DFT results

r²SCAN gives the (100) surface of BeHg3Te4 (I-42m) (15.7 Å film) (remark: doubtful: the cells may differ in a second way, such as a distortion that only some of them made, so their differences needn't come from the stated change) a conduction band minimum below the vacuum level of 4.22 eV.